Simulation summary

crystal & system & theory & remark & result \\
\hline
amorphous In-Ga-Zn oxide (In:Ga:Zn = 4:1:1) & In atom (bonded to 5 O at 2.09 to 2.16 Å), defect-free, quenched sample 1 & r²SCAN with semicore states & such values missed their lab check, which had only other elements; a learned potential made the glass & ¹¹⁵In quadrupolar coupling constant C_Q 190 MHz \\
amorphous InGaZnO4 & In atom (bonded to 5 O; 2.62 Å from the defect) at interstitial H (charge -1; as a hydroxyl; nearest metals Ga at 2.3 Å, Ga at 2.4 Å, Zn at 2.4 Å, In at 2.6 Å and Zn at 2.7 Å) & HSE06 on r²SCAN geometries & such values missed their lab check, which had only other elements; a learned potential made the glass; it may ionize in a larger cell; metals trap two of the electrons, and in HSE06 such forms are almost never as stable as charge +1; includes a lasting rearrangement of the glass & ¹¹⁵In quadrupolar coupling constant C_Q 231 MHz \\
amorphous oxide with a metal composition of In:Ga:Zn = 2:1:2 & In atom (bonded to 5 O and 1 H; to 5 O without the defect; 2.00 Å from the defect) at interstitial H (charge -1; as H on metal; nearest metals In at 1.8 Å, In at 2.0 Å, In at 3.0 Å, Ga at 3.0 Å and Zn at 3.2 Å) & HSE06 on r²SCAN geometries & such values missed their lab check, which had only other elements; a learned potential made the glass; usually not the lowest form at this charge & ¹¹⁵In quadrupolar coupling constant C_Q -188 MHz \\
In$_{2}$O$_{3}$ in the amorphous phase & In atom (bonded to 5 O and 1 H; to 6 O without the defect; 2.31 Å from the defect) at an O vacancy holding one H (charge +1; as H on metal; the missing O was bonded to 3 In; nearest metals In at 2.2 Å, In at 2.2 Å, In at 2.3 Å, In at 3.8 Å and In at 3.8 Å) & r2SCAN meta-GGA & such values missed their lab check, which had only other elements; a learned potential made the glass & ¹¹⁵In quadrupolar coupling constant C_Q 293 MHz; EFG asymmetry parameter η 0.20 \\
amorphous oxide with a metal composition of In:Ga:Zn = 10:1:1 & In atom (bonded to 6 O at 2.08 to 2.30 Å), defect-free, quenched sample 2 & r²SCAN with semicore states & such values missed their lab check, which had only other elements; a learned potential made the glass & ¹¹⁵In quadrupolar coupling constant C_Q -242 MHz \\
amorphous oxide with a metal composition of In:Ga:Zn = 5:1:3 & In atom (bonded to 6 O; 3.87 Å from the defect) at an O vacancy holding one H (charge +1; as H on metal; the missing O was bonded to 2 In and 1 Zn; nearest metals In at 2.1 Å, In at 2.1 Å, Zn at 2.2 Å, In at 3.2 Å and Zn at 3.2 Å) & HSE06 on r²SCAN geometries & such values missed their lab check, which had only other elements; a learned potential made the glass & ¹¹⁵In quadrupolar coupling constant C_Q 175 MHz \\
amorphous oxide with a metal composition of In:Ga:Zn = 5:1:6 & In atom (with a share of the trapped electrons; neighbours O at 2.17, 2.18, 2.21 and 2.52 Å; nearest metal Zn at 2.73 Å; 3.26 Å from the defect) at interstitial H (charge -1; as a hydroxyl; nearest metals Zn at 2.3 Å, In at 2.6 Å, In at 2.8 Å, Zn at 2.9 Å and In at 2.9 Å) & HSE06 on r²SCAN geometries & such values missed their lab check, which had only other elements; a learned potential made the glass; it may ionize in a larger cell; metals trap two of the electrons, and in HSE06 such forms are almost never as stable as charge +1 & ¹¹⁵In quadrupolar coupling constant C_Q -341 MHz; EFG asymmetry parameter η 0.18 \\
amorphous oxide with a metal composition of In:Ga:Zn = 2:1:1 & In atom (bonded to 6 O; 3.54 Å from the defect) at interstitial H (charge -1; as H on metal; nearest metals In at 1.9 Å, In at 2.0 Å, Ga at 3.2 Å, Ga at 3.3 Å and In at 3.3 Å) & HSE06 on r²SCAN geometries & such values missed their lab check, which had only other elements; a learned potential made the glass; usually not the lowest form at this charge & ¹¹⁵In quadrupolar coupling constant C_Q 123 MHz \\